According to r2SCAN meta-GGA, P replacing W at the (114)[1-10] STGB in C11b WSi2 (solute swapped for a W atom 2.1 Å from the plane of the boundary, one per 0.82 nm² of boundary area) (remark: not checked against measurements) has a segregation energy relative to a substitutional site in bulk WSi2 (negative = favorable segregation) of -2.08 eV.
According to RPBE, S substituting for Si at the coincidence interface of tetragonal WSi2(110) with N-terminated TiN(111) (solute coverage 1 atom per 0.71 nm², 4:9 coincidence cell, 0.2° rotation, TiN strained 1.2% and 0.4%) (remark: not checked against measurements; an idealized interface, with no sites tried inside the TiN) has a solute segregation energy to the energetically preferred site from a substitutional site in bulk WSi2 (negative if bound) of -1.60 eV.